Calculated properties

formula & system & method & permanent dipole moment (PDM) [D] \\
\hline
gaseous La(iPr-fmd)2 & name: bis(N,N'-diisopropylformamidinato)lanthanum & ωB97M-V without VV10//ωB97X-D3(BJ) & 2.36 \\
gaseous MoPhCl5 & name: pentachloro(phenyl)molybdenum & ωB97M-V without VV10//ωB97X-D3(BJ) & 3.07 \\